Computed values

Crystal & Symmetry & Case & Method & Remark & Base-10 logarithm of the number of vacancies per host atom needed to bind half of the fluorine atoms at 100 °C & Base-10 logarithm of the number of vacancies per host atom needed to bind half of the fluorine atoms at 400 °C & Base-10 logarithm of the number of vacancies per host atom needed to bind half of the fluorine atoms at 800 °C \\
\hline
hexagonal NbN (niobium nitride) & P-6m2, no. 187 & bound F–vacancy pair, with the vacancy on the N site, & PBEsol on rescaled r²SCAN geometries & not checked against measurements & -52.8 & -29.6 & -18.9 \\
hexagonal VN (vanadium nitride) & P-6m2, no. 187 & bound F–vacancy pair, with the vacancy on the N site, & DFT-r2SCAN & not checked against measurements & -77.0 & -43.0 & -27.3 \\
cubic VC (vanadium carbide) & Fm-3m, no. 225 & bound F–vacancy pair, with the vacancy on the V site, & DFT-r2SCAN & not checked against measurements; run without spin, though r2SCAN would give the crystal moments; the lone vacancy reconstructs, with host C displaced off the lattice sites & -46.3 & -25.4 & -15.7 \\
cubic TiC (titanium carbide) & Fm-3m, no. 225 & bound F–vacancy pair, with the vacancy on the Ti site, & r²SCAN+rVV10 on rescaled r²SCAN geometries & not checked against measurements; the lone vacancy reconstructs, with host C displaced off the lattice sites & -54.2 & -29.9 & -18.6 \\